compound	symmetry	system	theory	remark	result
the reaction Ir(hfac)(CO)2* → Ir(CO)2* + hfac* on Ir(211) precovered with 7.7 CO per nm²	-	1.82 nm² cell, hfac: hexafluoroacetylacetonate	rev-vdW-DF2	this method missed its lab check on clean surfaces' barriers; only an estimate, as no saddle converged	transition-state energy relative to the gas-phase reactant -0.99 eV; change in apparent activation energy relative to the clean surface, both measured from the gas phase 2.91 eV
non-crystalline InGaZnO$_{4}$ carrying 6.9 OH per nm² of surface	-	In atom (bonded to 3 C, and to O of the surface) of intact adsorbed (3-dimethylaminopropyl)dimethylindium, adsorbed at a surface density of 0.86 × 10¹⁴ per cm²	r2SCAN on r2SCAN+rVV10 geometries	one small patch, and a learned potential made the glass; the surface is metastable, as it has a lower form; partly dissociated, with a bond stretched by over 18%; a bond of the surface opens	net Bader charge of the indium atom in the ground state 1.30 e; Bader charge of In with the core hole (hole charge included) 1.65 e; adsorbate Bader electron gain in the core-hole state (overstates charge transfer) 0.15
the aqueous oxidation of the Si-Si bond of SiF3-SiF3 (a cluster model of silicon) by peracetic acid	-	3 further explicit waters, etchant at 1 mol/L, multistep oxidation	ωB97M-V/SMD//B3LYP-D4	this method missed its lab check; the change with temperature is unreliable	largest free energy barrier at 80 °C measured from the reactants or any preceding on- or off-pathway minimum 18.1 kJ mol⁻¹; log10 of the per-bond transition state theory rate in s⁻¹ at 80 °C in 1 M etchant 10.2
amorphous TiSi2O6	-	one He atom, at one cell's bottleneck, in a ring of 3 Ti, 3 Si and 6 O atoms, centred 2.24 Å from the nearest atom of the undisturbed glass, closest contact He to O 2.38 Å, at the transition state	r2SCAN+rVV10	a learned potential made the glass	net atomic charge on He (Bader) -0.02 e; maximum displacement d$_{max}$ of any glass atom 0.16 Å; strain energy of the glass network 0.05 eV
Ti(NMe2)4 adsorbed on hydroxylated β-Ga2O3(010), with 5.8 terminal OH and 5.8 bridging OH per nm²	-	coverage 0.73 per nm², reacted: TiC8H25N4 (with H from the surface, on O)	r2SCAN+rVV10	not checked against measurements; other products may be lower	reactive adsorption energy from the gas (negative if exothermic) -1.65 eV
rutile GeO2	P42/mnm	Fe on Ge's site, charge 0, spin 1, about D2h symmetry, nucleus: O with 1 Fe at 1.87 Å and 2 Ge at 1.87 to 1.91 Å, 1.87 Å from the atom with the most spin, mean of 4 alike	r2SCAN on HSE06 geometries	in a test radical the isotropic part was over 25% off the all-electron value	isotropic ¹⁷O HFCC -3.02 MHz; electron–nuclear dipolar coupling constant T for ¹⁷O (A∥ = A$_{iso}$ + 2T) -6.51 MHz
the product complex of the gas-phase protolysis ScCp3 + CH3OH → Sc(CH3O)Cp2 + CpH	-	singlet	ωB97X-D3(BJ)	-	distance between the Sc and C atoms whose bond is broken in the reaction 2.94 Å; Mayer bond order of the Sc–C bond broken in the reaction 0.25; distance between the H and O atoms whose bond is broken in the reaction 2.64 Å; Mayer bond order of the H–O bond broken in the reaction 0.00; distance between the Sc and O atoms that become bonded in the reaction 1.91 Å; scandium-oxygen bond order from Mayer analysis for the bond that the reaction forms 0.89
reactant complex (RC) for the abstraction Al(C$_{2}$H$_{5}$)$_{3}$(g) + Br(g) → Al(C$_{2}$H$_{4}$)(C$_{2}$H$_{5}$)$_{2}$(g) + HBr(g)	-	S = 1/2	PW6B95-D3(BJ)//ωB97X-D3(BJ)	not checked against measurements	relative enthalpy ΔH at 298 K (isolated reactants taken as zero) -182.4 kJ mol⁻¹